Computed values

Compound; Space group; System; Functional; Net moment [μB/atom]
trigonal WVSSe2Te; P3m1; keeping the WMoSSe2Te lattice; rev-vdW-DF2; 0.13